Computed values

Sr$_3$Ir in contact with a-Al$_2$O$_3$ by r²SCAN with HSE06 band edges (remark: a learned potential made the glass; doubtful) -> barrier height Φ$_{Bp}$ 5.11 eV
AuNi in contact with a-SiO$_2$ by r²SCAN with HSE06 band edges (remark: a learned potential made the glass; doubtful) -> barrier height Φ$_{Bp}$ 4.58 eV
a-Al$_{0.6}$P$_{0.4}$O$_{1.9}$/GaN by r²SCAN with hybrid band edges (remark: a learned potential made the glass) -> VBO (barrier for holes from the semiconductor into the insulator) 1.64 eV
Al$_3$Ba in contact with a-Al$_2$O$_3$ by r²SCAN with HSE06 band edges (remark: a learned potential made the glass; doubtful) -> barrier height Φ$_{Bp}$ 5.05 eV
AuIr in contact with a-HfSiO$_4$ by r²SCAN with HSE06 band edges (remark: a learned potential made the glass; doubtful) -> barrier height Φ$_{Bp}$ 3.75 eV
Os$_3$Ti in contact with a-Al$_2$O$_3$ by r²SCAN with HSE06 band edges (remark: a learned potential made the glass; doubtful) -> barrier height Φ$_{Bp}$ 3.82 eV
In in contact with a-HfSiO$_4$ by r²SCAN with HSE06 band edges (remark: a learned potential made the glass; doubtful) -> barrier height Φ$_{Bp}$ 4.54 eV
AuCu on amorphous HfO2 by r²SCAN with HSE06 band edges (remark: a learned potential made the glass; doubtful) -> barrier height Φ$_{Bp}$ 3.48 eV
Pt$_3$Ti in contact with a-HfO$_2$ by r²SCAN with HSE06 band edges (remark: a learned potential made the glass; doubtful) -> barrier height Φ$_{Bp}$ 3.29 eV
a-Al$_{0.9}$Zr$_{0.1}$O$_{0.94}$N$_{0.4}$/4H-SiC by r²SCAN with hybrid band edges (remark: a learned potential made the glass) -> VBO (barrier for holes from the semiconductor into the insulator) 1.59 eV
Os in contact with a-Al$_2$O$_3$ by r²SCAN with HSE06 band edges (remark: a learned potential made the glass; doubtful) -> barrier height Φ$_{Bp}$ 3.87 eV
Sc3Ir on amorphous Al2O3 by r²SCAN with HSE06 band edges (remark: a learned potential made the glass; doubtful) -> barrier height Φ$_{Bp}$ 4.95 eV
Ca$_3$Ir in contact with a-HfO$_2$ by r²SCAN with HSE06 band edges (remark: a learned potential made the glass; doubtful) -> barrier height Φ$_{Bp}$ 4.65 eV
a-Si$_{0.9}$Ge$_{0.1}$O$_2$/GaN by r²SCAN with hybrid band edges (remark: a learned potential made the glass) -> VBO (barrier for holes from the semiconductor into the insulator) 3.04 eV
Mg$_3$Ir in contact with a-ZrO$_2$ by r²SCAN with HSE06 band edges (remark: a learned potential made the glass; doubtful) -> barrier height Φ$_{Bp}$ 4.35 eV
amorphous Si0.6Nd0.4O1.8 on 4H-SiC by r²SCAN with hybrid band edges (remark: a learned potential made the glass; 4f levels left out) -> VBO (barrier for holes from the semiconductor into the insulator) 2.14 eV
a-Al$_{0.8}$P$_{0.2}$O$_{1.7}$/GaN by r²SCAN with hybrid band edges (remark: a learned potential made the glass) -> VBO (barrier for holes from the semiconductor into the insulator) 1.55 eV
SbTa in contact with a-ZrO$_2$ by r²SCAN with HSE06 band edges (remark: a learned potential made the glass; doubtful) -> barrier height Φ$_{Bp}$ 3.41 eV
amorphous Si0.7Al0.3O1.13N0.48 on 4H-SiC by r²SCAN with hybrid band edges (remark: a learned potential made the glass) -> VBO (barrier for holes from the semiconductor into the insulator) 1.35 eV
Ir$_3$Pt in contact with a-SiO$_2$ by r²SCAN with HSE06 band edges (remark: a learned potential made the glass; doubtful) -> barrier height Φ$_{Bp}$ 4.10 eV
a-Y$_{0.6}$Si$_{0.4}$O$_{1.24}$N$_{0.31}$/4H-SiC by r²SCAN with hybrid band edges (remark: a learned potential made the glass) -> VBO (barrier for holes from the semiconductor into the insulator) 1.35 eV
a-Ta$_{0.6}$Ge$_{0.4}$O$_{1.67}$N$_{0.42}$/4H-SiC by r²SCAN with hybrid band edges (remark: a learned potential made the glass) -> VBO (barrier for holes from the semiconductor into the insulator) 1.56 eV